Calculated properties

crystal; space group; case; lab value; functional; remark; result
δ′-dititanium nitride; -; neutral vacant N site (Va_N), cell size N_atoms = 30; -; PBE; -; mean density of states in a window of roughly ±0.4 eV centred on EF 0.613 states/eV per atom
A15 Nb3Ir; -; -; -; LDA; -; mean density of states in a window of roughly ±0.4 eV centred on EF 0.771 states/eV per atom
YIn3N4; #221; neutral vacant Y site (Va_Y), cell size N_atoms = 32; -; WC; -; mean density of states in a window of roughly ±0.4 eV centred on EF 0.572 states/eV per atom
CoNi4Al2Si3; #38; -; -; WC; -; mean density of states in a window of roughly ±0.4 eV centred on EF 0.390 states/eV per atom
Mg2Y4Ge3Sb; #38; -; -; r2SCAN+rVV10; -; mean density of states in a window of roughly ±0.4 eV centred on EF 0.300 states/eV per atom
HfTi3C3N; R3m; Nb substituting for Ti (site 2 of 3), 1 in 12; -; PBE; -; mean density of states in a window of roughly ±0.4 eV centred on EF 0.214 states/eV per atom
Si4Ge3C; #215; neutral Si-on-C antisite defect (Si_C), cell size N_atoms = 32; -; PBE; -; mean density of states in a window of roughly ±0.4 eV centred on EF 0.058 states/eV per atom
Li2PtOsO6; #148; -; -; PBEsol; -; mean density of states in a window of roughly ±0.4 eV centred on EF 0.414 states/eV per atom
KBi2; Fd-3m; -; -; r²SCAN; doubtful: the k-mesh, or the interpolation on it, may be too coarse; mean density of states in a window of roughly ±0.4 eV centred on EF 0.266 states/eV per atom
SnGe2CSi8; #5; -; -; PBE; -; mean density of states in a window of roughly ±0.4 eV centred on EF 0.085 states/eV per atom
Cd2SbAuTe5; #156; neutral Cd-on-Sb antisite defect (Cd_Sb), cell size N_atoms = 36; -; PBE+D3(BJ); -; mean density of states in a window of roughly ±0.4 eV centred on EF 0.430 states/eV per atom
Hf3ZrCN3; #38; -; -; PBE; -; "mean density of states in a window of roughly ±0.4 eV centred on EF 0.271 states/eV per atom; mixing enthalpy with respect to Cmmm Hf4CN3 and Cmmm Zr4CN3 -5.626 meV/atom"
PdTaNbSe6; #8; Sb-on-Se substitution (Sb_Se) (site 1 of 6), 1 out of 30; -; rev-vdW-DF2; -; mean density of states in a window of roughly ±0.4 eV centred on EF 0.275 states/eV per atom
PdCu4Al4Sn; #8; neutral Sn self-interstitial (Sn_i), cell size N_atoms = 30; -; PBE; -; mean density of states in a window of roughly ±0.4 eV centred on EF 0.274 states/eV per atom
Ba2SrPt3Sb3; #155; -; -; WC; -; mean density of states in a window of roughly ±0.4 eV centred on EF 0.549 states/eV per atom
cubic Laves phase yttrium dialuminide; -; Pb-on-Al substitution (Pb_Al), 1 out of 16; -; LDA; -; mean density of states in a window of roughly ±0.4 eV centred on EF 0.477 states/eV per atom
Ti2CN; R-3m; F substituting for N, 1 in 7; -; PBEsol; -; mean density of states in a window of roughly ±0.4 eV centred on EF 0.326 states/eV per atom
In2NbVO6; R-3; -; -; PBEsol; -; "mean density of states in a window of roughly ±0.4 eV centred on EF 0.459 states/eV per atom; spin polarisation in the vicinity of the Fermi level 24.46 %; largest single-site spin moment (m_max) 1.422 Bohr magnetons"
h-zirconium ruthenium phosphide; -; -; -; LDA; -; mean density of states in a window of roughly ±0.4 eV centred on EF 0.531 states/eV per atom
CuPt-ordered GaAs0.5Sb0.5; #160; neutral vacant Sb site (Va_Sb), cell size N_atoms = 28; -; r²SCAN; doubtful; mean density of states in a window of roughly ±0.4 eV centred on EF 0.128 states/eV per atom
Pt2ZnCoO4; P2/m; P substituting for O (next to 1 Co, 1 Pt and 2 Zn), 1 in 16; -; r²SCAN; doubtful; mean density of states in a window of roughly ±0.4 eV centred on EF 0.384 states/eV per atom
Fe2CoNiB4; Pm; Al substituting for B (next to 2 B, 2 Co, 3 Fe and 2 Ni), 6.25% Al; -; PW91; -; "mean density of states in a window of roughly ±0.4 eV centred on EF 0.518 states/eV per atom; spin polarisation in the vicinity of the Fermi level -37.09 %; total spin moment per cell 3.995 Bohr magnetons; largest single-site spin moment (m_max) 0.740 Bohr magnetons"
LaSbTe; #129; -; -; AM05; doubtful; mean density of states in a window of roughly ±0.4 eV centred on EF 0.227 states/eV per atom
ordered Si2.5Ge1.5C; #8; -; -; r²SCAN; -; mean density of states in a window of roughly ±0.4 eV centred on EF 0.115 states/eV per atom
Li3Au; #225; neutral vacant Au site (Va_Au), cell size N_atoms = 32; -; PBE+D3; -; mean density of states in a window of roughly ±0.4 eV centred on EF 0.346 states/eV per atom
beta-BaZn2As2; -; neutral Zn-on-As antisite defect (Zn_As), cell size N_atoms = 25; -; PBEsol; -; mean density of states in a window of roughly ±0.4 eV centred on EF 0.241 states/eV per atom
bcc molybdenum; -; Re at a substitutional site (Re_Mo), 12.5% Re-doped; -; PW91; -; mean density of states in a window of roughly ±0.4 eV centred on EF 0.761 states/eV per atom
rock-salt hafnium monocarbide; -; -; -; AM05; -; mean density of states in a window of roughly ±0.4 eV centred on EF 0.136 states/eV per atom
manganese diboride (MnB2); #191; -; ordered moment 2.6 μB (for Mn, 77 K); LDA; not the ground state; "mean density of states in a window of roughly ±0.4 eV centred on EF 0.404 states/eV per atom; spin polarisation in the vicinity of the Fermi level -1.43 %; largest single-site spin moment (m_max) 1.684 Bohr magnetons"
ordered Ta0.75Nb0.25C; #187; -; -; PBE; doubtful; mean density of states in a window of roughly ±0.4 eV centred on EF 0.394 states/eV per atom
Nb6BiSb; #200; -; -; PBE; -; mean density of states in a window of roughly ±0.4 eV centred on EF 0.556 states/eV per atom
TaWS2Se2; #156; neutral vacant S site (Va_S) (next to 3 W), cell size N_atoms = 24; -; r2SCAN+D3(BJ); -; mean density of states in a window of roughly ±0.4 eV centred on EF 0.377 states/eV per atom